Task: estimate the TASK on r2SCAN geometries result for cubic ZnS (F-43m) with Br on 3.12% of the S sites (8.0×10²⁰ cm⁻³) (periodic array of neutral dopants, at the undoped r2SCAN lattice, no spin-orbit coupling) (remark: not checked against measurements).
Answer: number of free electrons per dopant 1

Task: estimate the r2SCAN on r2SCAN+rVV10 geometries result for an N atom (bonded to 2 C and Hf; N-C 1.45 Å, N-Hf 2.01 Å; one of 2 alike) of intact adsorbed Hf(NEtMe)4 on a-InGaZnO4 functionalized with OH at 6.9 groups/nm² (coverage = 0.43/nm2) (remark: one small patch, and a learned potential made the glass; the surface is metastable, as it has a lower form; at best metastable, as a reacted form is lower).
Answer: Bader charge of N (ground state) -1.28 e, Bader charge of N (with the core hole, counting its charge) -1.19 e, adsorbate's gain of Bader electrons with the core hole (which overstates the charge transfer) 0.11 and range of the initial-state N 1s shifts over the like atoms (highest less lowest) 0.05 eV